When Ti_{Ga} in GaAlSb₂ (P-4m2) (alloy with ordered site occupancies) is calculated with HSE06 hybrid DFT (remark: spin-orbit coupling matters here, and is left out; less sure for a partly filled d or f shell; this method missed its lab check), the charge-state transition level (0/-1) referenced to the VBM is 0.71 eV and the charge-state transition level (0/-1) under the CBM is 0.38 eV.
We ran DD-RSH-CAM on interstitial As in BiSbTe3 (P2/m) (an ordered alloy) (remark: an unsure finite-size correction; a lower state may be missing; spin-orbit coupling matters here, and is left out; a charge may not be stable; this method missed its lab check) and found that its charge-state transition level (+3/-1) referenced to the VBM is 0.22 eV and its charge-state transition level (+3/-1) under the CBM is 0.25 eV.
When S_{O} in hafnium zirconate (HfZrO₄) (Pc) (O site, 1 Hf + 2 Zr neighbours at a mean 2.11 Å, net moment 0 μB at charge 0 and 1 μB at charge -1, metastable form at charge 0) is calculated with r2SCAN meta-GGA (remark: this method missed its lab check), the charge-state transition level (0/-1) referenced to the VBM is 4.42 eV and the charge-state transition level (0/-1) under the CBM is 0.04 eV.
When (C_Se–V_Se) pair, both in one Se plane, in free-standing trigonal-prismatic (2H) monolayer MoSe₂ is calculated with HSE06 hybrid DFT (remark: such values missed their lab check), the charge-state transition level (+1/0) referenced to the VBM is -0.10 eV, the charge-state transition level (+1/0) under the CBM is 2.07 eV, the ε(+1/0) vs. vacuum is -5.82 eV, the charge-state transition level (0/-1) referenced to the VBM is 1.17 eV, the charge-state transition level (0/-1) under the CBM is 0.81 eV and the ε(0/-1) vs. vacuum is -4.55 eV.
When an adatom of vanadium on free-standing monolayer 2H-WS2 is calculated with dielectric-dependent range-separated hybrid r2SCAN (remark: a charge is only barely stable; such values missed their lab check), the charge-state transition level (+2/+1) referenced to the VBM is 0.13 eV, the charge-state transition level (+2/+1) under the CBM is 2.79 eV and the ε(+2/+1) vs. vacuum is -6.30 eV.
When Mg_{Cu} in red copper oxide (Cu₂O) (Pn-3m) (M_tot = 1 μ_B at q = 0, M_tot = 0 μ_B at q = -1, metastable state at q = 0) is calculated with HISS (remark: this method missed its lab check), the charge-state transition level (0/-1) referenced to the VBM is 2.14 eV and the charge-state transition level (0/-1) under the CBM is 0.71 eV.
We ran HSE06 hybrid DFT on the (Naᵢ–Pt_{Si}) defect complex in elemental silicon (Si) (ground-state configuration in each charge state) (remark: the spin is unsure) and found that its charge-state transition level (+1/0) referenced to the VBM is 0.54 eV, its d(E_T − E_V)/dp, +1/0 level is 0 meV/GPa and its ∂(E_CBM − ε(+1/0))/∂P is -18 meV/GPa.
When Br on P's site in zinc-blende AlP (F-43m) is calculated with r2SCAN with HSE06 band edges (remark: a charge may not be stable), the charge-state transition level (+2/+1) referenced to the VBM is 1.90 eV, the charge-state transition level (+2/+1) under the CBM is 0.39 eV, the charge-state transition level (+1/0) referenced to the VBM is 2.12 eV and the charge-state transition level (+1/0) under the CBM is 0.17 eV.
When the (Ga_{Si}–B_{Si}) defect complex in low quartz (silicon(IV) oxide) (ground-state configuration in each charge state) is calculated with HSE06 hybrid DFT (remark: the pair may not be bound; not checked against measurements), the charge-state transition level (-1/-2) referenced to the VBM is 3.64 eV.
When a substitutional Pd impurity at the Dy site in cubic Dy2O3 (site 8a, first coordination shell 6 × O, average site–O distance 2.28 Å) is calculated with DD-RSH-CAM (remark: less sure for a partly filled d or f shell; the carriers may be the host's own; a charge may not be stable; the host's gap may be too wide), the charge-state transition level (+3/+1) referenced to the VBM is 1.12 eV and the charge-state transition level (+3/+1) under the CBM is 5.60 eV.
We ran r2SCAN+rVV10 with HSE06 band edges + a hydrogenic model with r2SCAN's band mass on P_{S} in galena (lead monosulfide) (Fm-3m) (remark: spin-orbit coupling matters here, and is left out; this method missed its lab check) and found that its charge-state transition level (0/-1) referenced to the VBM is 0.00 eV and its charge-state transition level (0/-1) under the CBM is 0.80 eV.
When N_{O} in α-aluminum(III) oxide (total magnetization (μB): 0 for q = +3, 1 for q = +2) is calculated with r2SCAN meta-GGA (remark: it has rearranged away from the named sites; one charge would lose its carrier to a band; this method missed its lab check), the charge-state transition level (+3/+2) referenced to the VBM is -0.06 eV and the charge-state transition level (+3/+2) under the CBM is 7.21 eV.